First-principles data

At the DFT-r2SCAN level, monoclinic Ge3 O8 Si1 (space group C2/m) (temperature: 300) shows a lattice thermal conductivity in its best direction at 300 K by the Boltzmann equation in r2SCAN of 44.45 W/(m K), a mean lattice thermal conductivity with one isotope of each element at 300 K by the Boltzmann equation in r2SCAN of 37.61 W/(m K), a share of the heat-carrying phonons' scattering that is by four-phonon collisions at 300 K by the Boltzmann equation in r2SCAN of 2.1 %, a free path beyond which half of the heat is carried at 300 K by the Boltzmann equation in r2SCAN of 79.2 nm, a lattice thermal conductivity along a at 300 K by the Boltzmann equation in r2SCAN of 32.69 W/(m K) and a lattice thermal conductivity along b at 300 K by the Boltzmann equation in r2SCAN of 44.45 W/(m K).
According to DFT-r2SCAN, LiNbTeSe (space group P63mc) (temperature: 300) has a lattice thermal conductivity in its best direction at 300 K by the Boltzmann equation in r2SCAN of 8.25 W/(m K), a mean lattice thermal conductivity with one isotope of each element at 300 K by the Boltzmann equation in r2SCAN of 6.25 W/(m K), a share of the heat-carrying phonons' scattering that is by four-phonon collisions at 300 K by the Boltzmann equation in r2SCAN of 6.9 %, a free path beyond which half of the heat is carried at 300 K by the Boltzmann equation in r2SCAN of 26.8 nm, a lattice thermal conductivity along a at 300 K by the Boltzmann equation in r2SCAN of 8.25 W/(m K) and a lattice thermal conductivity along b at 300 K by the Boltzmann equation in r2SCAN of 8.25 W/(m K).